| compound | symmetry | method | shear modulus [GPa] | Young's modulus [GPa] | Poisson ratio | density [g/cm³] | hydrostatic bulk modulus [GPa] | universal anisotropy index |
|---|---|---|---|---|---|---|---|---|
| triclinic Ca2CrN3 | P-1, No. 2 | DFT (r2SCAN) | 54.4 | 140 | 0.29 | 3.55 | 105 | 0.89 |
| Mg2Pd2Zn3 | C2/m | DFT (r2SCAN) | 24.8 | 67.5 | 0.36 | 6.70 | 73.8 | 1.4 |
| orthorhombic Li2NbO3 | Immm, No. 71 | DFT (r2SCAN) | 101 | 247 | 0.22 | 4.69 | 138 | 0.89 |
| tetragonal Mo2CuAl5 | P4/mmm, No. 123 | DFT (r2SCAN) | 111 | 270 | 0.21 | 5.59 | 158 | 0.67 |